Simulation summary

According to r²SCAN, N_Si substitutional defect at the Si(111)-SiO2 interface, abrupt-interface model (1.95 x 10^14 cm^-2) (remark: another sort of site lies lower; energies inside the oxide are probably several eV too high; an idealized interface; this method failed its lab check) has a substitutional site energy on the O site at the interface, relative to the main interface site of -0.54 eV, an energy at the O site in bulk SiO2 relative to the main interface site of 0.30 eV and an energy at the Si site in bulk SiO2 relative to the main interface site of 12.78 eV.

At the r²SCAN level, substitutional Pb on Ge or Si sites at the Si0.5Ge0.5/Ge(001) interface (1.55 x 10^14 cm^-2) (remark: the alloy is an ordered stand-in) shows a site energy w.r.t. the main interface site (substitutional, bulk-like Ge) of 0.02 eV, an energy at the substitutional site in the sixth Ge atomic layer relative to the main interface site of 0.02 eV, a site energy when replacing a host atom in the third germanium atomic layer, with the main interface site taken as zero of 0.01 eV, a dopant energy on the Ge lattice site in the second Ge atomic layer from the interface, relative to the primary interface site of 0.00 eV, a relative energy when substituting for Ge in the first Ge atomic layer (main interface site = 0) of 0.03 eV and an energy on the Ge site in the first atomic layer of Si0.5Ge0.5 relative to the main interface site of 0.02 eV.